First-principles data

When the band of the antisymmetric C-H stretch of CH3 bonded to N (the 2nd highest in wavenumber of 3 such; 2 modes per cell) at the reacting site before the step O-H* + (O)2Hf(NEtMe)2* → (O)3Hf(NEtMe)* + HNEtMe (earlier: Hf(NEtMe)4 binds at O-H and loses NEtMe as HNEtMe, then the grafted group loses NEtMe as HNEtMe to another O-H) on SiO$_{2}$ (amorphous, surface OH: 4.1 nm⁻²) (supercell cross-section 1.5 nm²) is calculated with r2SCAN+rVV10 (remark: one small patch, and a learned potential made the glass), the mean length of the bonds involved in the stretch is 1.097 angstrom and the longitudinal interatomic force constant (Cartesian IFC) of the bond is 28.6 eV/Å².